First-principles data

crystal  space group  method  mean ε2 over 800–2500 nm (interband only, no Drude term)
rhombohedral Y₂Zn₁₆In  R3m  r2SCAN  45
tetragonal VFe₅Al₄  P4/mmm  r2SCAN  37
Hf6RhIr5  C2/m  r2SCAN  30
rhombohedral Ni₂IrSn₄  R3̄m  r2SCAN  27